HSE06 (partly with r2SCAN force constants) + T-matrix and Boltzmann transport gives a vanadium-for-carbon substitution in 3C-silicon carbide in F4̄3m, #216 (1E20 defects/cm3 of charge +3, V shifted off its lattice site (interstitial-like, adjacent vacancy), phonon scattering by carriers not included) (remark: the same calculation in r2SCAN missed its lab check on dopants that give free carriers; the defect's scattering is probably a little low; may not be converged in the phonon mesh) a κL (300 K, defect IFC perturbation only) of 190 W/m·K.